Computed values

RbCrF4 (rubidium chromium fluoride) (No. 15) was studied in r2SCAN+U, where its magnetization M equals 0.00 μB/atom.
Within r2SCAN+rVV10, ZrSBr (No. 59) is found to have a magnetization M of 0.00 μB/atom.
RbAgO (rubidium silver oxide) (No. 139) was studied in HSE06 hybrid DFT, where its magnetization M equals 0.00 μB/atom.
Within r2SCAN+rVV10, MgAlCrS4 (magnesium aluminum chromium sulfide) (No. 74) is found to have a magnetization M of 0.00 μB/atom.
the Nb-Ag compound Nb3Ag2 (No. 139) was studied in r2SCAN+rVV10, where its magnetization M equals 0.00 μB/atom.
Within r2SCAN meta-GGA, NiSi16N31 (No. 146) (remark: the magnetic order is undecided) is found to have a magnetization M of 0.02 μB/atom.
Within r2SCANh, Li15CuTa16O48 (lithium copper tantalum oxide) (No. 2) is found to have a magnetization M of 0.00 μB/atom.
CaFeP (calcium iron phosphide) (No. 129) was studied in r2SCAN meta-GGA (remark: the magnetic order is undecided), where its magnetization M equals 0.99 μB/atom.
CoNiAs (cobalt nickel arsenide) (No. 38) was studied in r2SCAN meta-GGA, where its magnetization M equals 0.00 μB/atom.
Within r2SCAN meta-GGA, Sr3Al2O6 (C2/c) is found to have a magnetization M of 0.00 μB/atom.
Within r2SCAN+rVV10, the Ti-Au-Zn compound Ti6AuZn (No. 200) is found to have a magnetization M of 0.00 μB/atom.
Within r2SCAN+rVV10, the La-Tc-Sn compound La5TcSn2 (No. 72) is found to have a magnetization M of 0.00 μB/atom.
Within optB86b-vdW, LiCaP (lithium calcium phosphide) (No. 62) is found to have a magnetization M of 0.00 μB/atom.
Within r2SCAN meta-GGA, Li2CdTiO4 (I-4m2) is found to have a magnetization M of 0.00 μB/atom.
Within r2SCAN meta-GGA, Y2Ni4Ga3 (Cmce) is found to have a magnetization M of 0.00 μB/atom.
Ca3SnV4(PO4)8 (No. 8) was studied in r2SCAN+U, where its magnetization M equals 0.00 μB/atom.
Tl2Ti4(AsO4)(PO4)5 (No. 5) was studied in HSE06 hybrid DFT, where its magnetization M equals 0.00 μB/atom.
Within r2SCAN meta-GGA, V15RuP64 (vanadium ruthenium phosphide) (No. 5) is found to have a magnetization M of 0.04 μB/atom.
InGa3Te4 (P63mc) was studied in r2SCAN+rVV10, where its magnetization M equals 0.00 μB/atom.
La24ScGa7O48 (lanthanum scandium gallium oxide) (No. 8) was studied in r2SCANh, where its magnetization M equals 0.00 μB/atom.
IrMo7Se16 (P1) was studied in r2SCAN+rVV10, where its magnetization M equals 0.00 μB/atom.
Ho4In3 (I4/mmm) was studied in r2SCAN+rVV10 (remark: 4f moments left out), where its magnetization M equals 0.19 μB/atom.
FeVSbO6 (No. 102) was studied in HSE06 hybrid DFT, where its magnetization M equals 0.00 μB/atom.
Ba3ZnON2 (No. 123) was studied in r2SCAN meta-GGA, where its magnetization M equals 0.00 μB/atom.